Computed values

crystal & case & method & remark & oxygen-17 quadrupolar coupling C_Q [MHz] \\
\hline
non-crystalline InGaZnO$_{4}$ formed by cooling at 270 kelvin per picosecond & O atom (bonded to 1 In and 2 Ga; 2.35 Å from the defect) at an O vacancy (charge 0; the missing O was bonded to 1 In, 2 Ga and 1 Zn; nearest metals Ga at 1.5 Å, Zn at 1.7 Å, Ga at 2.4 Å, In at 2.5 Å and In at 3.5 Å) & HSE06 on r2SCAN geometries & such values missed their lab check; a learned potential made the glass & 5.86 \\